Pd4Pt2Ga [P1] was studied in DFT (r2SCAN), where its mean Bader charge (Pd) equals -0.06 e, its mean Bader charge (Pt) equals -0.27 e and its mean Bader charge (Ga) equals 0.80 e. Within DFT (r2SCAN), BaSF [C2/m] is found to have a mean Bader charge (Ba) of 1.61 e, a mean Bader charge (S) of -0.76 e and a mean Bader charge (F) of -0.85 e. Within DFT (r2SCAN), La3Ge4Si2 [C2/m] is found to have a mean Bader charge (La) of 1.46 e, a mean Bader charge (Ge) of -0.79 e and a mean Bader charge (Si) of -0.60 e. Within DFT (r2SCAN), orthorhombic LaYPd4 [Cmcm] is found to have a mean Bader charge (La) of 1.48 e, a mean Bader charge (Y) of 1.68 e and a mean Bader charge (Pd) of -0.79 e. orthorhombic UCr6P4 [Pmmn] was studied in DFT (r2SCAN), where its mean Bader charge (U) equals 1.46 e, its mean Bader charge (Cr) equals 0.71 e and its mean Bader charge (P) equals -1.43 e. monoclinic ScMgAu4 [C2/m] was studied in DFT (r2SCAN), where its mean Bader charge (Sc) equals 1.71 e, its mean Bader charge (Mg) equals 1.64 e and its mean Bader charge (Au) equals -0.84 e. Within r²SCAN+rVV10, K3Ca2PaS6 [C2/m] is found to have a mean Bader charge (K) of 0.80 e, a mean Bader charge (Ca) of 1.52 e, a mean Bader charge (Pa) of 2.37 e and a mean Bader charge (S) of -1.30 e. Within DFT (r2SCAN), monoclinic Mg2Pd5Au2 [C2/m] is found to have a mean Bader charge (Mg) of 1.62 e, a mean Bader charge (Pd) of -0.38 e and a mean Bader charge (Au) of -0.66 e. monoclinic C5H2F4N2 [P21/c] was studied in r²SCAN+rVV10, where its mean Bader charge (C) equals 0.87 e, its mean Bader charge (H) equals 0.49 e, its mean Bader charge (N) equals -1.32 e and its mean Bader charge (F) equals -0.68 e. V2WMn3 [P4/mmm] was studied in DFT (r2SCAN), where its mean Bader charge (V) equals 0.63 e, its mean Bader charge (W) equals -0.14 e and its mean Bader charge (Mn) equals -0.38 e. rhombohedral Y3Cu2Zn7 [R-3m] was studied in DFT (r2SCAN), where its mean Bader charge (Y) equals 1.55 e, its mean Bader charge (Cu) equals -0.44 e and its mean Bader charge (Zn) equals -0.54 e. Within r²SCAN+U, CaLaPuO6 [P-31c] is found to have a mean Bader charge (Ca) of 1.59 e, a mean Bader charge (La) of 2.27 e, a mean Bader charge (Pu) of 2.75 e and a mean Bader charge (O) of -1.10 e. orthorhombic Ni8AlGe2 [Immm] was studied in DFT (r2SCAN), where its mean Bader charge (Ni) equals -0.29 e, its mean Bader charge (Al) equals 2.01 e and its mean Bader charge (Ge) equals 0.13 e. orthorhombic Ca3Pd2Zn3 [Cmcm] was studied in DFT (r2SCAN), where its mean Bader charge (Ca) equals 1.35 e, its mean Bader charge (Pd) equals -1.31 e and its mean Bader charge (Zn) equals -0.48 e. La3Pt7B2 [R-3m] was studied in DFT (r2SCAN), where its mean Bader charge (La) equals 1.55 e, its mean Bader charge (Pt) equals -0.74 e and its mean Bader charge (B) equals 0.27 e. Within r²SCAN+rVV10, monoclinic Ba3ScSb3 [P21/c] is found to have a mean Bader charge (Ba) of 1.32 e, a mean Bader charge (Sc) of 1.51 e and a mean Bader charge (Sb) of -1.82 e. Within DFT (r2SCAN), tetragonal MgZr2Sn [I4/mmm] is found to have a mean Bader charge (Zr) of 0.34 e and a mean Bader charge (Sn) of -1.94 e. Within DFT (r2SCAN), rhombohedral NiIr2Pd [R-3m] is found to have a mean Bader charge (Ni) of 0.35 e, a mean Bader charge (Ir) of -0.19 e and a mean Bader charge (Pd) of 0.03 e. tetragonal Ti4MnCo3 [P4/mmm] was studied in DFT (r2SCAN), where its mean Bader charge (Ti) equals 1.28 e, its mean Bader charge (Mn) equals -1.24 e and its mean Bader charge (Co) equals -1.29 e. Within DFT (r2SCAN), monoclinic Tl3Sc2US6 [C2/m] is found to have a mean Bader charge (Tl) of 0.60 e, a mean Bader charge (Sc) of 1.86 e, a mean Bader charge (U) of 1.98 e and a mean Bader charge (S) of -1.25 e. Within r²SCAN+rVV10, triclinic C15H12N6OPbS2 [P-1] is found to have a mean Bader charge (Pb) of 1.41 e, a mean Bader charge (C) of 0.34 e, a mean Bader charge (O) of -1.23 e, a mean Bader charge (N) of -1.20 e, a mean Bader charge (H) of 0.13 e and a mean Bader charge (S) of 0.17 e. Within r²SCAN+rVV10, KNa5Bi2 [P3m1] is found to have a mean Bader charge (K) of 0.69 e, a mean Bader charge (Na) of 0.77 e and a mean Bader charge (Bi) of -2.26 e. monoclinic Pd4Au3Al2 [C2/m] was studied in DFT (r2SCAN), where its mean Bader charge (Pd) equals -0.58 e, its mean Bader charge (Au) equals -0.44 e and its mean Bader charge (Al) equals 1.82 e. orthorhombic Sr3PdGa2 [Pnma] was studied in DFT (r2SCAN), where its mean Bader charge (Sr) equals 1.27 e, its mean Bader charge (Pd) equals -1.34 e and its mean Bader charge (Ga) equals -1.24 e. Within DFT (r2SCAN), orthorhombic LaIr3Si2 [Imma] is found to have a mean Bader charge (La) of 1.66 e, a mean Bader charge (Ir) of -1.24 e and a mean Bader charge (Si) of 1.03 e. Within r²SCAN+rVV10, C24H20N4O4 [P-1] is found to have a mean Bader charge (C) of 0.29 e, a mean Bader charge (H) of 0.18 e, a mean Bader charge (O) of -1.27 e and a mean Bader charge (N) of -1.37 e. Within DFT (r2SCAN), monoclinic SrCa8Rh2 [C2/m] is found to have a mean Bader charge (Sr) of 0.14 e, a mean Bader charge (Ca) of 0.81 e and a mean Bader charge (Rh) of -3.33 e. orthorhombic Cs3NdMo3O12 [Pnma] was studied in DFT (r2SCAN), where its mean Bader charge (Cs) equals 0.90 e, its mean Bader charge (Nd) equals 2.34 e, its mean Bader charge (Mo) equals 2.69 e and its mean Bader charge (O) equals -1.09 e. Within r²SCAN+U, orthorhombic Sr2NdCu2GaO7 [Ima2] is found to have a mean Bader charge (Sr) of 1.61 e, a mean Bader charge (Nd) of 2.19 e, a mean Bader charge (Cu) of 1.10 e, a mean Bader charge (Ga) of 1.85 e and a mean Bader charge (O) of -1.35 e. Within r²SCAN+U, monoclinic BaCu2RhF8 [C2/m] is found to have a mean Bader charge (Ba) of 1.76 e, a mean Bader charge (Cu) of 1.10 e, a mean Bader charge (Rh) of 1.64 e and a mean Bader charge (F) of -0.70 e. tetragonal Fr2CrBr4 [I4/mmm] was studied in r²SCAN+U+rVV10, where its mean Bader charge (Fr) equals 0.85 e, its mean Bader charge (Cr) equals 1.27 e and its mean Bader charge (Br) equals -0.74 e. tetragonal Ni7GaGe2 [I4/mmm] was studied in DFT (r2SCAN), where its mean Bader charge (Ni) equals -0.08 e, its mean Bader charge (Ga) equals 0.41 e and its mean Bader charge (Ge) equals 0.09 e.